formula & symmetry & theory & result \\
\hline
ZrCu & Cm, No. 8 & DFT (r2SCAN) & mean Zr Bader volume 16.3 Å3; mean Cu Bader volume 18.4 Å3 \\
CrFe$_{2}$SnC & C2/m, No. 12 & DFT (r2SCAN) & C$_{11}$ 230 GPa; C$_{12}$ 107 GPa; C$_{13}$ 39.3 GPa; C$_{22}$ 302 GPa; C$_{23}$ 54.1 GPa; C$_{33}$ 239 GPa \\
Tl$_{2}$TiBr$_{2}$Cl$_{4}$ & C2/m, No. 12 & hybrid DFT (HSE06) & theoretical bandgap 2.6 eV \\
Y$_{3}$CrO$_{6}$ & R$\bar{3}$, No. 148 & r²SCAN+U & Cr–O nearest-neighbor distance 2.01 angstrom; Y–O nearest-neighbor distance 2.22 angstrom \\
CaRu$_{2}$Ga$_{2}$B & P4/mmm, No. 123 & DFT (r2SCAN) & Ru 4d orbital occupancy per atom 7.4; mean energy of the filled ruthenium 4d states measured from the Fermi level -2.57 eV; Ga 4s orbital occupancy per atom 1.2; mean energy of the filled gallium 4s states measured from the Fermi level -6.85 eV; Ga 4p orbital occupancy per atom 2.2; mean energy of the filled gallium 4p states measured from the Fermi level -2.95 eV \\
Ba$_{3}$Ir$_{2}$Ga$_{3}$ & Cmcm, No. 63 & DFT (r2SCAN) & product of resistivity and electron mean free path along the least favourable axis 77.4 ×10⁻¹⁶ Ω m² \\
ZnGaSn$_{2}$ & P4/mmm, No. 123 & DFT (r2SCAN) & lightness (L*) 95; a* value 1; b* (CIELAB color) -1; CIELAB chroma 1 \\
Zn2VWO6 & P21/c & hybrid DFT (HSE06) & magnitude of the largest V magnetic moment within atomic spheres 1.55 Bohr magnetons; magnitude of the largest W magnetic moment within atomic spheres 0.41 Bohr magnetons \\
Au4GaSn & C2/m & DFT (r2SCAN) & N(E$_{F}$) including spin-orbit coupling 0.30 per eV per atom \\
Na$_{3}$OBr antiperovskite & - & DFT (r2SCAN) & average partial charge on sodium by Bader partitioning 0.85 e; average partial charge on oxygen by Bader partitioning -1.62 e; average partial charge on bromine by Bader partitioning -0.92 e \\
AgIF$_{6}$ & Fm$\bar{3}$m, No. 225 & hybrid DFT (HSE06) & theoretical bandgap 3.2 eV \\
Hf$_{6}$C$_{3}$ON$_{2}$ & C2/m, No. 12 & DFT (r2SCAN) & N 2p orbital occupancy per atom 4.2; mean energy of the filled nitrogen 2p states measured from the Fermi level -5.35 eV \\